## monoclinic PtGeSe3 (space group C2/m, #12)
r²SCAN+rVV10 results
energy above hull: 80 meV/atom
cohesive energy: 4.00 eV/atom
density: 6.79 g/cm³
formation energy with spin-orbit coupling: -0.326 eV/atom